Calculated properties

[PET-OMat-S (machine-learned potential)] GaAl2N3 [P63mc], at 16 GPa: mean lattice thermal conductivity at 300 K = 176.1 W/(m K), lattice thermal conductivity across the c axis at 300 K = 208.2 W/(m K), lattice thermal conductivity along the c axis at 300 K = 111.9 W/(m K), mean lattice thermal conductivity at 300 K with a single isotope of each element = 187.9 W/(m K)